DFT results

Pm-3m TbHg(110)/Pm-3m HoHg(110) junction by r2SCAN+rVV10 => work of separation (WoS) 2.37 J m⁻², closest atomic contact across the interface 3.20 angstrom, work function of TbHg minus that of HoHg -0.0654 eV
SiAs in bilayer form by r2SCAN+rVV10 => reversible work of separation per unit interface area 0.253 J m⁻², interlayer shear stiffness 18.1 GPa/nm, vertical distance between the layers' facing surface atoms 2.30 angstrom
Fm-3m Ag(110)/Pnma Ca2GeO4(100) junction by r2SCAN+rVV10 (remark: this method failed a lab check: work of separation) => work of separation (WoS) 0.828 J m⁻²
P6_3/mmc AuSn(10-10)/P-3m1 SrZn2P2(0001) junction by r2SCAN+rVV10 (remark: this method failed a lab check: work of separation) => work of separation (WoS) 0.731 J m⁻²
P21/c Pb2O3(100) on R3m BaTiO3(11-20) by r2SCAN+rVV10 => work of separation (WoS) 0.877 J m⁻², closest atomic contact across the interface 2.56 angstrom, potential step due to the interface dipole 0.377 eV
F-43m LiZnP(110)/P4mm BaTiO3(100) junction, coincidence cell 3 by r2SCAN+rVV10 => work of separation (WoS) 1.15 J m⁻², closest atomic contact across the interface 2.01 angstrom, potential step due to the interface dipole 0.0297 eV
I4/mmm NbPd3(001)/Pm-3m FeCo(110) junction by r2SCAN+rVV10 => work of separation (WoS) 4.65 J m⁻², closest atomic contact across the interface 2.49 angstrom, work function of NbPd3 minus that of FeCo -0.228 eV
Fm-3m LaTe(100)/R-3m CdCN2(01-12) junction by r2SCAN+rVV10 (remark: this method failed a lab check: work of separation) => work of separation (WoS) 0.999 J m⁻²
Ca(001) on top of WC-terminated ζ-Fe2N-structured W2C(110) by r2SCAN+rVV10 => interfacial cleavage energy 2.67 J m⁻², adhesion energy W_ad (capped at twice the metal's surface energy) 1.10 J m⁻², Young's contact angle 0 degrees, interfacial spacing d 1.53 angstrom
Pnma Ba3GeO(010)/Ibam Ba2ZnSb2(011) junction by r2SCAN+rVV10 => work of separation (WoS) 0.845 J m⁻², closest atomic contact across the interface 2.48 angstrom, potential step due to the interface dipole -1.57 eV
Pm-3m MgAu(110) on P4/nmm HfSiS(001) by r2SCAN+rVV10 => work of separation (WoS) 0.703 J m⁻², closest atomic contact across the interface 2.53 angstrom, work function of MgAu minus that of HfSiS -0.526 eV
P6_3/mmc Ti2AlN(0001)/Ia-3 Y2O3(110) junction by r2SCAN+rVV10 (remark: this method failed a lab check: work of separation) => work of separation (WoS) 1.86 J m⁻²